Calculated properties

| formula | space group | system | expt. | functional | remark | result |
|---|---|---|---|---|---|---|
| SC16 GaAs | No. 205 | - | GaAs (F-43m): formation enthalpy = -71 kJ/mol (298 K) | LDA | doubtful: it includes the strain energy of another functional's geometry | formation energy -0.19 eV/atom |
| orthorhombic YNbN$_{2}$ | No. 62 | (0 1 0)-oriented surface, 4.9 Å thick | - | HSE06 | doubtful: it includes the strain energy of another functional's geometry | surface energy 2.08 J/m2 |
| triclinic Al$_{3}$Ga$_{2}$NP$_{4}$ | No. 1 | - | - | LDA | - | computed band gap 1.47 eV |
| monoclinic YGaI$_{4}$ | No. 12 | 2D slab, 2-layer stack | - | rVV10 | - | ionization energy 5.49 eV |
| chalcopyrite CdSnAs$_{2}$ | - | - | band gap = 0.26 eV (chalcopyrite, 298 K) | HSE06 | - | computed widest gap near the Fermi level 0.207 eV; computed gap between filled and empty levels 0.207 eV |
| tetragonal IrPtNi$_{3}$Al$_{5}$ | No. 99 | - | - | HSE06 | doubtful: it includes the strain energy of another functional's geometry | formation energy -0.88 eV/atom |
| triclinic Cd$_{5}$ZnS$_{2}$Te$_{4}$ | No. 1 | I incorporated on the Te sublattice (site 3 of 4), site fraction 1/8 | - | r²SCAN | - | lattice constant a 4.467 Å; lattice constant b 7.757 Å; lattice constant c 11.70 Å; mean distance from the doped site to its 4 nearest neighbours 3.028 Å; change in volume per atom 2.408 % |
| rhombohedral Ag$_{12}$In$_{6}$Sn | No. 148 | neutral vacant In site, supercell size: 38 atoms, reference: pure elements | - | MACE-MPA-0 (machine-learned potential) | - | formation energy 0.16 eV |